First-principles data

Q: What does a collision-limit estimate on CCSD(T)//PBE0-D3(BJ) give for the gas-phase reaction In(dmamp) → In + dmamp (dmamp: 1-dimethylamino-2-methyl-2-propoxo) (remark: not checked against measurements; spin-orbit coupling is treated only roughly; the program warned about an electronic state)?
A: The log₁₀ of the upper-bound high-pressure-limit rate coefficient in s⁻¹ at 200 °C is -25.3, the log₁₀ of the upper-bound high-pressure-limit rate coefficient in s⁻¹ at 300 °C is -17.9 and the log₁₀ of the upper-bound high-pressure-limit rate coefficient in s⁻¹ at 400 °C is -12.7.